At the r2SCAN+rVV10 with HSE06 band edges level, a NaCl(100) (Fm-3m)/SrGa<sub>4</sub>O<sub>7</sub>(110) (C2/c) heterostructure shows a valence band step from the substrate to the film of -0.708 eV and a conduction band step from the substrate to the film of 1.60 eV. At the r2SCAN+rVV10 with HSE06 band edges level, F-43m ZnSe(110) on R-3m RbTmO2(10-11) (remark: 4f levels left out) shows a valence band step from the substrate to the film of 0.791 eV and a conduction band step from the substrate to the film of -1.98 eV. At the r2SCAN+rVV10 with HSE06 band edges level, a CdZnTe<sub>2</sub>(001) (P-4m2) [zincblende (100)]/TmOI(001) (P4/nmm) heterostructure (remark: 4f levels left out) shows a valence band step from the substrate to the film of 1.59 eV and a conduction band step from the substrate to the film of -0.894 eV. At the r2SCAN+rVV10 with HSE06 band edges level, a Mg<sub>2</sub>Sn(111) (Fm-3m)/Bi<sub>2</sub>GeTe<sub>4</sub>(0001) (R-3m) heterostructure shows a valence band step from the substrate to the film of 1.03 eV and a conduction band step from the substrate to the film of 0.731 eV. According to r2SCAN+rVV10 with HSE06 band edges, a Bi<sub>2</sub>SiO<sub>5</sub>(100) (Cmc2<sub>1</sub>)/LaInO<sub>3</sub>(110) (Pnma) heterostructure has a valence band step from the substrate to the film of 0.485 eV and a conduction band step from the substrate to the film of -0.127 eV. At the r2SCAN+rVV10 with HSE06 band edges level, a K<sub>2</sub>Se<sub>3</sub>(010) (Cmc2<sub>1</sub>)/BaO<sub>2</sub>(001) (I4/mmm) heterostructure shows a valence band step from the substrate to the film of 1.10 eV and a conduction band step from the substrate to the film of -1.27 eV. At the r2SCAN+rVV10 with HSE06 band edges level, Pnma Mg2SiO4(010) on P42/mnm SnO2(100), fit 2 shows a valence band step from the substrate to the film of -0.159 eV and a conduction band step from the substrate to the film of 3.77 eV. At the r2SCAN+rVV10 with HSE06 band edges level, Fm-3m Na2S(111) on F-43m GaAs(111)B shows a valence band step from the substrate to the film of -1.69 eV and a conduction band step from the substrate to the film of 0.587 eV. At the r2SCAN+rVV10 with HSE06 band edges level, a Nd<sub>2</sub>O<sub>2</sub>Te(101) (I4/mmm)/CaS(100) (Fm-3m) heterostructure (remark: 4f levels left out) shows a valence band step from the substrate to the film of 1.08 eV and a conduction band step from the substrate to the film of -0.138 eV. At the r2SCAN+rVV10 with HSE06 band edges level, C2/c Nb2O5(100) on R-3m Sr3P2O8(0001) shows a valence band step from the substrate to the film of -2.81 eV and a conduction band step from the substrate to the film of -6.24 eV. At the r2SCAN+rVV10 with HSE06 band edges level, a LaYO<sub>3</sub>(110) (Pnma)/MoTe<sub>2</sub>(0001) (P6<sub>3</sub>/mmc) heterostructure shows a valence band step from the substrate to the film of -1.04 eV and a conduction band step from the substrate to the film of 4.11 eV. At the r2SCAN+rVV10 with HSE06 band edges level, a Cu2ZnGeS4(001)/SrH2(100) stack shows a valence band step from the substrate to the film of 1.09 eV and a conduction band step from the substrate to the film of -1.45 eV. At the r2SCAN+rVV10 with HSE06 band edges level, a CdTe(110) (F-43m)/PbBi<sub>2</sub>S<sub>4</sub>(001) (Pnma) heterostructure shows a valence band step from the substrate to the film of 0.410 eV and a conduction band step from the substrate to the film of 0.420 eV. According to r2SCAN+rVV10 with HSE06 band edges, a Cu<sub>2</sub>SiS<sub>3</sub>(010) (Cc)/LiI(110) (Fm-3m) heterostructure, fit 2 has a valence band step from the substrate to the film of 0.866 eV and a conduction band step from the substrate to the film of -1.59 eV. At the r2SCAN+rVV10 with HSE06 band edges level, P4/nmm LaSF(001) on Pnma Ca2Si(001) shows a valence band step from the substrate to the film of -2.66 eV and a conduction band step from the substrate to the film of -0.979 eV. At the r2SCAN+rVV10 with HSE06 band edges level, a CdSnAs<sub>2</sub>(110) (I-42d)/BaSnO<sub>3</sub>(100) (Pm-3m) heterostructure, fit 4 shows a valence band step from the substrate to the film of 2.45 eV. According to r2SCAN+rVV10 with HSE06 band edges, R-3m RbYS2(10-11) on P42/mnm SnO2(100) has a valence band step from the substrate to the film of 2.28 eV and a conduction band step from the substrate to the film of 2.65 eV. At the r2SCAN+rVV10 with HSE06 band edges level, a Sb<sub>2</sub>Te<sub>2</sub>Se(0001) (R-3m)/MoSe<sub>2</sub>(0001) (P6<sub>3</sub>/mmc) heterostructure shows a valence band step from the substrate to the film of 0.478 eV and a conduction band step from the substrate to the film of -0.716 eV. At the r2SCAN+rVV10 with HSE06 band edges level, a TlBiTe<sub>2</sub>(01-12) (R-3m)/MgB<sub>4</sub>(001) (Pnma) heterostructure, fit 3 shows a valence band step from the substrate to the film of -0.754 eV and a conduction band step from the substrate to the film of -1.23 eV. According to r2SCAN+rVV10 with HSE06 band edges, a ZnS(110) (F-43m)/CaSc<sub>2</sub>O<sub>4</sub>(001) (Pnma) heterostructure has a valence band step from the substrate to the film of 1.25 eV and a conduction band step from the substrate to the film of -0.543 eV. According to r2SCAN+rVV10 with HSE06 band edges, I41/a ZrGeO4(001) on P63/mmc InSe(0001) has a valence band step from the substrate to the film of -3.17 eV and a conduction band step from the substrate to the film of 1.53 eV. At the r2SCAN+rVV10 with HSE06 band edges level, an YPtSb(100) (F-43m)/BaHfN<sub>2</sub>(001) (P4/nmm) heterostructure shows a valence band step from the substrate to the film of 0.552 eV and a conduction band step from the substrate to the film of -0.947 eV. At the r2SCAN+rVV10 with HSE06 band edges level, an OsAs<sub>2</sub>(010) (Pnnm)/CuInS<sub>2</sub>(101) (I-42d) heterostructure, fit 2 shows a valence band step from the substrate to the film of -0.170 eV and a conduction band step from the substrate to the film of -0.104 eV. According to r2SCAN+rVV10 with HSE06 band edges, an AlSb(110) (F-43m)/NiF<sub>2</sub>(110) (P4<sub>2</sub>/mnm) heterostructure has a valence band step from the substrate to the film of 3.78 eV and a conduction band step from the substrate to the film of -0.655 eV. According to r2SCAN+rVV10 with HSE06 band edges, I4/mmm Ba2PbO4(110) on R-3 CaPdF6(01-12) has a valence band step from the substrate to the film of 3.06 eV and a conduction band step from the substrate to the film of 1.04 eV. According to r2SCAN+rVV10 with HSE06 band edges, a ZnTe(110) (F-43m)/HfSe<sub>3</sub>(001) (P2<sub>1</sub>/m) heterostructure has a valence band step from the substrate to the film of 0.338 eV and a conduction band step from the substrate to the film of 1.55 eV. At the r2SCAN+rVV10 with HSE06 band edges level, Amm2 KNbO3(010) on I-42d CuInSe2(110) shows a valence band step from the substrate to the film of -2.94 eV and a conduction band step from the substrate to the film of -0.394 eV. At the r2SCAN+rVV10 with HSE06 band edges level, a GeO<sub>2</sub>(10-10) (P3<sub>1</sub>21)/AlN(11-20) (P6<sub>3</sub>mc) heterostructure shows a valence band step from the substrate to the film of -0.973 eV and a conduction band step from the substrate to the film of -1.19 eV. According to r2SCAN+rVV10 with HSE06 band edges, a PbF<sub>2</sub>(111) (Fm-3m)/Al<sub>2</sub>O<sub>3</sub>(0001) (R-3c) heterostructure has a valence band step from the substrate to the film of -0.300 eV and a conduction band step from the substrate to the film of -3.07 eV. According to r2SCAN+rVV10 with HSE06 band edges, a SnSe<sub>2</sub>(0001) (P-3m1)/Cu<sub>2</sub>HgSiSe<sub>4</sub>(010) (Pmn2<sub>1</sub>) heterostructure has a valence band step from the substrate to the film of -0.500 eV and a conduction band step from the substrate to the film of -0.271 eV. According to r2SCAN+rVV10 with HSE06 band edges, a ZnAl<sub>2</sub>Te<sub>4</sub>(100) (I-4)/BaMgF<sub>4</sub>(010) (Cmc2<sub>1</sub>) heterostructure has a valence band step from the substrate to the film of 3.91 eV and a conduction band step from the substrate to the film of -3.36 eV. According to r2SCAN+rVV10 with HSE06 band edges, F-43m BAs(111)B on P-3m1 Pr2O2S(0001) (remark: 4f levels left out) has a valence band step from the substrate to the film of 2.58 eV and a conduction band step from the substrate to the film of 0.454 eV.